Compound  Space group  Case  Method  Strain energy [meV atom⁻¹]  Uniaxial stress (tension positive) [GPa]
Ge3SiO8  R-3  +1.6% uniaxial strain along [1-100]  MACE-MPA-0 (machine-learned potential)  2.626  6.031